DFT results

We ran r2SCAN+rVV10 on Ba-substituted rocksalt SrO (8 Ba_Sr per 16-f.u. cell) (one quasirandom arrangement, vanishing stress tensor, sp. gr. P1) (remark: not checked against measurements) and found that its average Ba–ligand bond length is 2.709 Å, its shortest Ba bond length is 2.647 Å, its ECoN(Ba) is 5.9, its greatest distance of any Ba atom from its ideal site is 0.06 Å, its average Sr–ligand bond length is 2.624 Å and its shortest Sr bond length is 2.569 Å.